When cubic hafnium(IV) nitride (+2.4% uniaxial strain along [111], other dimensions held) is calculated with MGGAC, the calculated band gap is 1.6 eV. Measurements on unstrained Hf3N4 (cubic Th3P4 type, I-43d) find a band gap of 1.8 eV (nearly direct; spectroscopy combined with theory, soft X-ray spectroscopy). When hexagonal Hf$_6$P$_2$As (space group P$\bar{6}$2m) is calculated with HISS+SOC, the calculated band gap is 0.0 eV. When tetragonal CsKCuBrCl$_6$ (space group P4/nmm) is calculated with MACE-MPA-0 (machine-learned potential), the V/N is 32 A^3/atom. We ran hybrid DFT (HSE06) on Cs3MoO8 (space group I-42m) (remark: doubtful: it includes the strain energy of another functional's geometry) and found that its formation energy is -1.2 eV atom⁻¹. We ran WC on trigonal Ca$_3$SrTa$_2$O$_9$ (space group P$\bar{3}$m1) and found that its calculated minimum vertical band gap is 3.282 eV. When tetragonal CuCdGe$_2$As$_4$ (space group I$\bar{4}$) is calculated with DFT (r2SCAN), the V/N is 23 A^3/atom. We ran hybrid DFT (HSE06) on Ta2Ni3PdAu2 (space group I212121) and found that its calculated band gap is 0.0 eV. We ran hybrid DFT (HSE06) on monoclinic RbLiCuAs (space group P2$_1$/m) (+3% biaxial strain in the (001) plane) and found that its calculated minimum vertical band gap is 1.597 eV, its ΔE vs. the undeformed cell is 6.943 meV atom⁻¹ and its average in-plane normal stress (+ tensile, − compressive) is 1.317 GPa. When tetragonal H$_4$Pb$_2$CuO$_4$Br$_2$ (space group P4mm) is calculated with GW (G₀W₀@r2SCAN), the median optical transition energy E$_{med}$ is 9.808 eV. We ran optB86b-vdW on cubic MgZrCoIn (space group F$\bar{4}$3m) and found that its single-crystal elastic constant C44 is 66.80 GPa, its VRH Poisson's ratio is 0.312, its polycrystalline longitudinal sound velocity is 4.924 km/s, its transverse sound velocity v$_t$ of the polycrystalline aggregate is 2.575 km/s and its Debye temperature from elastic wave velocities is 334.0 K. We ran PBEsol+SOC on hexagonal MoReTe$_4$ (space group P$\bar{6}$m2) (remark: doubtful: the average over energy may be far from the value at the Fermi level itself, and can even change the other way) and found that its density of electronic states g(E) within roughly 0.2 eV on either side of the Fermi level is 0.559 states/eV per atom. We ran MS2 on Nb6Cr2Sn (space group Imm2) (-3% biaxial strain in the (001) plane) and found that its calculated band gap is 0.0 eV.